{"formula": "gaseous BMe2(AsH3)", "case": "name: (arsine)dimethylboron", "xc": "PBE0-D3(BJ)//ωB97X-D3(BJ)", "remark": "not checked against measurements; the neutral has a lower form", "first vertical ionization energy [eV]": 5.92, "ionization energy (adiabatic) [eV]": 5.46, "AEA (anion rearranges) [eV]": 3.26}
{"formula": "gaseous SnCl2(CO)", "case": "name: carbonyldichlorotin", "xc": "B2GP-PLYP-D3(BJ)//ωB97X-D3(BJ)", "remark": "not checked against measurements", "first vertical ionization energy [eV]": 9.87, "ionization energy (adiabatic) [eV]": 9.48, "vertical electron affinity (VEA) [eV]": 0.71, "adiabatic electron affinity EA_ad (anion fragments into a weakly bound complex) [eV]": 1.47, "vertical detachment energy of the anion (weakly bound fragments) [eV]": 1.75}
{"formula": "gaseous W(CF3)Cl5", "case": "name: pentachloro(trifluoromethyl)tungsten", "xc": "r2SCAN-D4//ωB97X-D3(BJ)", "remark": "not checked against measurements", "first vertical ionization energy [eV]": 9.98, "ionization energy (adiabatic) [eV]": 9.01, "vertical electron affinity (VEA) [eV]": 3.43, "adiabatic electron affinity Eea [eV]": 3.96, "vertical detachment energy of the anion [eV]": 4.11}
{"formula": "gaseous RuCl3(OH)", "case": "name: trichloro(hydroxo)ruthenium", "xc": "CCSD(T)//ωB97X-D3(BJ)", "remark": "not checked against measurements", "first vertical ionization energy [eV]": 9.46, "ionization energy (adiabatic) [eV]": 9.43, "vertical electron affinity (VEA) [eV]": 2.58, "adiabatic electron affinity Eea [eV]": 3.96, "vertical detachment energy of the anion [eV]": 4.45}
{"formula": "gaseous Ta(NtBu)(NMe2)2", "case": "name: (tert-butylimido)bis(dimethylamido)tantalum", "xc": "B2GP-PLYP-D3(BJ)//ωB97X-D3(BJ)", "remark": "not checked against measurements", "first vertical ionization energy [eV]": 6.25, "ionization energy (adiabatic) [eV]": 5.67, "vertical electron affinity (VEA) [eV]": 0.47, "adiabatic electron affinity Eea [eV]": 0.54, "vertical detachment energy of the anion [eV]": 0.55}
{"formula": "gaseous MgCl(NHMe)", "case": "name: chloro(methylamido)magnesium", "xc": "B2GP-PLYP-D3(BJ)//ωB97X-D3(BJ)", "remark": "not checked against measurements", "first vertical ionization energy [eV]": 8.37, "ionization energy (adiabatic) [eV]": 8.08, "vertical electron affinity (VEA) [eV]": 0.11, "adiabatic electron affinity Eea [eV]": 0.67, "vertical detachment energy of the anion [eV]": 1.35}
{"formula": "gaseous CdI2", "case": "name: cadmium diiodide", "xc": "ωB97M-V//ωB97X-D3(BJ)", "first vertical ionization energy [eV]": 9.58}
{"formula": "gaseous ZnEt(OiPr)", "case": "name: ethyl(isopropoxo)zinc", "xc": "B2GP-PLYP-D3(BJ)//ωB97X-D3(BJ)", "remark": "not checked against measurements", "first vertical ionization energy [eV]": 9.23, "ionization energy (adiabatic) [eV]": 8.82}
{"formula": "gaseous WOCl2", "case": "name: dichlorooxotungsten", "xc": "PBE0-D3(BJ)//ωB97X-D3(BJ)", "remark": "not checked against measurements; a ground state's spin is unsure", "first vertical ionization energy [eV]": 9.02, "ionization energy (adiabatic) [eV]": 8.71, "vertical electron affinity (VEA) [eV]": 1.81, "adiabatic electron affinity Eea [eV]": 1.84}
{"formula": "gaseous La(iPr-fmd)2", "case": "name: bis(N,N'-diisopropylformamidinato)lanthanum", "xc": "r2SCAN-D4//ωB97X-D3(BJ)", "remark": "not checked against measurements", "first vertical ionization energy [eV]": 4.26, "ionization energy (adiabatic) [eV]": 4.06, "adiabatic electron affinity Eea [eV]": 0.05, "vertical detachment energy of the anion [eV]": 0.14}
{"formula": "gaseous VI4", "case": "name: vanadium tetraiodide", "xc": "CCSD(T)//ωB97X-D3(BJ)", "remark": "not checked against measurements; a large triples correction", "first vertical ionization energy [eV]": 7.62, "ionization energy (adiabatic) [eV]": 7.78, "adiabatic electron affinity Eea [eV]": 3.82}
{"formula": "gaseous Mg(allyl)", "case": "name: (allyl)magnesium", "xc": "CCSD(T)//ωB97X-D3(BJ)", "remark": "not checked against measurements", "first vertical ionization energy [eV]": 6.85, "ionization energy (adiabatic) [eV]": 6.63, "vertical electron affinity (VEA) [eV]": 0.93, "adiabatic electron affinity Eea [eV]": 1.05, "vertical detachment energy of the anion [eV]": 1.68}
{"formula": "gaseous Al(NEtMe)2", "case": "name: bis(ethylmethylamido)aluminium", "xc": "r2SCAN-D4//ωB97X-D3(BJ)", "remark": "not checked against measurements", "first vertical ionization energy [eV]": 7.10, "ionization energy (adiabatic) [eV]": 5.72, "vertical electron affinity (VEA) [eV]": 0.61, "adiabatic electron affinity Eea [eV]": 1.06, "vertical detachment energy of the anion [eV]": 1.37}
{"formula": "gaseous B(NMe3)", "case": "name: (trimethylamine)boron", "xc": "CCSD(T)//ωB97X-D3(BJ)", "remark": "not checked against measurements", "first vertical ionization energy [eV]": 5.29, "ionization energy (adiabatic) [eV]": 5.12}
{"formula": "gaseous MgCl(NH2)", "case": "name: amidochloromagnesium", "xc": "PBE0-D3(BJ)//ωB97X-D3(BJ)", "remark": "not checked against measurements", "first vertical ionization energy [eV]": 9.12, "ionization energy (adiabatic) [eV]": 8.85, "vertical electron affinity (VEA) [eV]": 0.25, "adiabatic electron affinity Eea [eV]": 0.71, "vertical detachment energy of the anion [eV]": 1.41}
{"formula": "gaseous BCpCl2", "case": "name: dichloro(cyclopentadienyl)borane", "xc": "ωB97M-V//ωB97X-D3(BJ)", "remark": "not checked against measurements", "first vertical ionization energy [eV]": 8.65, "ionization energy (adiabatic) [eV]": 8.35, "adiabatic electron affinity Eea [eV]": 0.82, "vertical detachment energy of the anion [eV]": 1.62}
{"formula": "gaseous MoCl(CO)3", "case": "name: tricarbonylchloromolybdenum", "xc": "r2SCAN-D4//ωB97X-D3(BJ)", "remark": "not checked against measurements", "first vertical ionization energy [eV]": 8.76, "ionization energy (adiabatic) [eV]": 8.52, "vertical electron affinity (VEA) [eV]": 3.06, "adiabatic electron affinity Eea [eV]": 3.51, "vertical detachment energy of the anion [eV]": 3.77}
{"formula": "gaseous Si(GeH3)F3", "case": "name: trifluoro(germyl)silane", "xc": "ωB97M-V//ωB97X-D3(BJ)", "first vertical ionization energy [eV]": 11.60}
{"formula": "gaseous Mo(CO)3(PH3)", "case": "name: tricarbonyl(phosphine)molybdenum", "xc": "ωB97M-V//ωB97X-D3(BJ)", "remark": "not checked against measurements", "first vertical ionization energy [eV]": 7.61, "vertical electron affinity (VEA) [eV]": 0.92, "adiabatic electron affinity Eea [eV]": 1.05, "vertical detachment energy of the anion [eV]": 1.17}
{"formula": "gaseous BMe2(OSiH3)", "case": "name: dimethyl(siloxy)borane", "xc": "PBE0-D3(BJ)//ωB97X-D3(BJ)", "remark": "not checked against measurements", "first vertical ionization energy [eV]": 10.06, "ionization energy (adiabatic) [eV]": 9.26}
{"formula": "gaseous Al(C5Me5)Me2", "case": "name: dimethyl(pentamethylcyclopentadienyl)aluminium", "xc": "r2SCAN-D4//ωB97X-D3(BJ)", "remark": "not checked against measurements", "first vertical ionization energy [eV]": 6.93, "ionization energy (adiabatic) [eV]": 6.71}
{"formula": "gaseous ZrCl2(OtBu)", "case": "name: (tert-butoxo)dichlorozirconium", "xc": "B2GP-PLYP-D3(BJ)//ωB97X-D3(BJ)", "remark": "not checked against measurements", "first vertical ionization energy [eV]": 7.12, "ionization energy (adiabatic) [eV]": 6.87, "vertical electron affinity (VEA) [eV]": 0.82, "adiabatic electron affinity Eea [eV]": 0.89, "vertical detachment energy of the anion [eV]": 0.95}
{"formula": "gaseous WF4(OH)", "case": "name: tetrafluoro(hydroxo)tungsten", "xc": "r2SCAN-D4//ωB97X-D3(BJ)", "remark": "not checked against measurements", "first vertical ionization energy [eV]": 8.85, "ionization energy (adiabatic) [eV]": 8.21, "vertical electron affinity (VEA) [eV]": 1.02}
{"formula": "gaseous HfCpCl2", "case": "name: dichloro(cyclopentadienyl)hafnium", "xc": "ωB97M-V//ωB97X-D3(BJ)", "remark": "not checked against measurements", "first vertical ionization energy [eV]": 6.82, "ionization energy (adiabatic) [eV]": 6.72, "vertical electron affinity (VEA) [eV]": 0.60}
{"formula": "gaseous VS", "case": "name: vanadium monosulfide", "xc": "r2SCAN-D4//ωB97X-D3(BJ)", "remark": "not checked against measurements", "first vertical ionization energy [eV]": 7.80, "ionization energy (adiabatic) [eV]": 7.80, "vertical electron affinity (VEA) [eV]": 1.06}
{"formula": "gaseous AlH3(NHMe2)", "case": "name: (dimethylamine)trihydridoaluminium", "xc": "CCSD(T)//ωB97X-D3(BJ)", "remark": "not checked against measurements", "first vertical ionization energy [eV]": 9.95, "ionization energy (adiabatic) [eV]": 8.75}
{"formula": "gaseous C2H5Br", "case": "name: bromoethane", "xc": "PBE0-D3(BJ)//ωB97X-D3(BJ)", "first vertical ionization energy [eV]": 10.14, "ionization energy (adiabatic) [eV]": 10.06}
{"formula": "gaseous PbH4", "case": "name: lead tetrahydride", "xc": "ωB97M-V//ωB97X-D3(BJ)", "remark": "not checked against measurements", "first vertical ionization energy [eV]": 11.10, "adiabatic ionization potential (cation consists of loosely bound fragments) [eV]": 8.36}
{"formula": "gaseous AlMe(NiPr2)", "case": "name: (diisopropylamido)(methyl)aluminium", "xc": "ωB97M-V//ωB97X-D3(BJ)", "remark": "not checked against measurements", "first vertical ionization energy [eV]": 6.69, "ionization energy (adiabatic) [eV]": 5.33, "vertical electron affinity (VEA) [eV]": 0.67, "adiabatic electron affinity Eea [eV]": 1.06, "vertical detachment energy of the anion [eV]": 1.34}
{"formula": "gaseous Zn(NMe2)2", "case": "name: bis(dimethylamido)zinc", "xc": "ωB97M-V//ωB97X-D3(BJ)", "remark": "not checked against measurements", "first vertical ionization energy [eV]": 7.66, "ionization energy (adiabatic) [eV]": 7.40}
{"formula": "gaseous GeH3F", "case": "name: fluorogermane", "xc": "B2GP-PLYP-D3(BJ)//ωB97X-D3(BJ)", "first vertical ionization energy [eV]": 12.44}
{"formula": "gaseous GeH(NH2)", "case": "name: amidohydridogermanium", "xc": "CCSD(T)//ωB97X-D3(BJ)", "remark": "not checked against measurements", "first vertical ionization energy [eV]": 9.14, "ionization energy (adiabatic) [eV]": 8.76, "adiabatic electron affinity Eea [eV]": 0.14, "vertical detachment energy of the anion [eV]": 0.39}